Compound, Symmetry, Functional, Result
CsHoSiS4, "P212121, no. 19", HSE, electronic dielectric constant 4.22; optical refractive index 2.05; birefringence 0.191; below-bandgap Fresnel reflectance 0.119; clamped-ion polarisability 22.6 Å³ per formula unit
K3B6O10Cl, R3m, r²SCAN, rms displacement of K along c at 298 K 0.136 Å; rms thermal displacement of K atoms normal to the c axis at 298 K 0.130 Å; rms displacement of B along c at 298 K 0.093 Å; rms thermal displacement of B atoms normal to the c axis at 298 K 0.076 Å; rms displacement of O along c at 298 K 0.117 Å; rms thermal displacement of O atoms normal to the c axis at 298 K 0.087 Å